DFT results

Formula & Space group & System & Functional & Remark & Single stable charge state of the dopant [e] \\
\hline
diamond-cubic Ge & Fd-3m & Ti on Ge's site & r2SCAN with HSE06 band edges & a further charge may be stable; this method missed its lab check & 0.00 \\